First-principles data

At the r2SCAN+rVV10 with HSE06 band edges level, a strontium interstitial in S₅SeSr₆ in C2/m, no. 12 (at the chemical potential limit most favorable to the defect) (remark: further charges may be stable) shows a formation energy with Fermi level in mid gap of 2.01 eV. At the DFT-HSE06 level, the silicon-hydrogen pair (Si_Ge–Hᵢ) in diamond-cubic Ge in Fd3̄m, no. 227 (remark: shallow levels aren't counted) shows a highest stable charge of 1 e and a lowest stable charge of -1 e. At the r2SCAN+U level, a random alloy of CaV1.5Sc0.5O4 in P21/c shows a mixing energy of 8.8 meV/atom, an interaction parameter of 0.165 eV per shared site, a density of 4.43 g/cm³ and a volume above Vegard's law of 0.1 %. According to r2SCAN+rVV10 with HSE06 band edges, interstitial hydrogen in AgIn₃P₂Te₂ in P4̄m2, no. 115 has a transition level above valence band (+1/-1) of 0.57 eV and a transition level below conduction band (+1/-1) of 0.15 eV.